Simulation summary

With PBEsol (partly with r2SCAN force constants) + T-matrix, we obtain for interstitial Mn in 4H-SiC in P63mc (4H polytype, charge +1) (remark: not checked against measurements; the defect's scattering is probably a little low; a charged defect's resonance can depend on the cell's size) a ν_res, lowest resonant scattering frequency of phonons, sharp or broad, from phase shifts of 9.3 THz.

Calculations on a Be-for-Zn substitution in ZnInGaO4 in #160 (ordered host, defect in charge state 0) with HSE06 (partly with r2SCAN force constants) + T-matrix (remark: not checked against measurements; the real, disordered material conducts heat much less well) yield a ν_res, lowest resonant scattering frequency of phonons, sharp or broad, from phase shifts of 3.1 THz.